{"formula": "Co1 Ge1 Pt1 Si1", "sg": "P2_1", "xc": "PBEsol", "minimum distance between any two atoms [angstrom]": 2.296}
{"formula": "Ag3 K1 Se2", "sg": "C2/m", "xc": "PBE", "minimum distance between any two atoms [angstrom]": 2.625}
{"formula": "Mo2 Nb1(100) surface", "sg": "Fmmm", "case": "6.4 Å slab", "xc": "PBE", "remark": "doubtful: the cells may differ in a second way, such as a distortion that only some of them made, so their differences needn't come from the stated change", "minimum distance between any two atoms [angstrom]": 2.573}
{"formula": "In2Ga3As5", "sg": "C2", "xc": "PBEsol", "minimum distance between any two atoms [angstrom]": 2.463}
{"formula": "Ag3 P7 Sn1", "sg": "P2_1/m", "xc": "PBEsol", "minimum distance between any two atoms [angstrom]": 2.187}
{"formula": "ordered PdGe0.5Si0.5", "sg": "P2_1", "xc": "PBEsol", "minimum distance between any two atoms [angstrom]": 2.432}
{"formula": "Co5 Ni1 Ru1", "sg": "Cm", "xc": "PBE", "minimum distance between any two atoms [angstrom]": 2.480}
{"formula": "C3 Ge1 Si4", "sg": "Cm", "xc": "PBE", "minimum distance between any two atoms [angstrom]": 1.903}
{"formula": "Ge2 Mo1 Si4 W2", "sg": "C2", "xc": "PBE", "minimum distance between any two atoms [angstrom]": 2.565}
{"formula": "Al2 Ni1 Zn1 Zr2", "sg": "C2/m", "xc": "PBEsol", "minimum distance between any two atoms [angstrom]": 2.382}
{"formula": "monoclinic magnesium tungstate", "xc": "PBEsol", "minimum distance between any two atoms [angstrom]": 1.804}
{"formula": "Ni5 Pd1", "sg": "P2/m", "xc": "PBEsol", "minimum distance between any two atoms [angstrom]": 2.420}
{"formula": "Al4 Cu3", "sg": "C2/m", "xc": "PBE", "minimum distance between any two atoms [angstrom]": 2.572}
{"formula": "Al1 Au1", "sg": "P2_1/m", "xc": "PBE", "minimum distance between any two atoms [angstrom]": 2.617}
{"formula": "CsBSe3", "sg": "P21/c", "xc": "PBE", "minimum distance between any two atoms [angstrom]": 2.054}
{"formula": "In2SnSiO7", "sg": "Cm", "xc": "PBEsol", "minimum distance between any two atoms [angstrom]": 1.603}